Compound; Space group; Case; Theory; Remark; Result
Co₂Ni₂AgAl₅; #10; -; optB88-vdW; -; calculated bandgap energy 0.00 eV
Hf4AuCu2Ga; R-3m; -; vdW-DF; doubtful: it includes the strain energy of another functional's geometry; ΔH_f -0.20 eV atom⁻¹
C₇H₇IN₂Te; #2; at 2 GPa; HSE06+D3; -; calculated bandgap energy 3.35 eV
K2PdH3Cl; Amm2; -; DFT-r2SCAN; -; ΔH_f -0.71 eV atom⁻¹
NiHf; #166; -; DFT-HSE06; -; "density of states within about 0.2 eV of the Fermi energy 0.487 states/eV per atom; average electron speed at the Fermi level 5.886 10⁵ m/s"
Hf₄TaNbSe₆Te₆; #1; -; rVV10; -; ΔH_f -0.82 eV atom⁻¹
Cd₂Zn₂STe₃; #160; -; PET-OMat-S (machine-learned potential); -; B_0 40 GPa
Hf₂NbSnS₈; #10; uniaxial strain ε = -2% along [001]; HSE06+D3(BJ); -; "density of states within about 0.4 eV of the Fermi energy 0.183 states/eV per atom; strain-induced change in total energy 3.452 meV/atom; uniaxial normal stress (compression negative) -2.845 GPa"